First-principles data

DFT-r2SCAN predicts that Cu(W) Σ11 (113)/[1-10] symmetric tilt grain boundary, fcc Cu host with W at the boundary (A = 0.85 nm² per solute) (remark: not checked against measurements) has a free-surface segregation energy from a substitutional site in bulk Cu (negative if bound) (solute at its most stable site on either fracture surface) of -0.27 eV.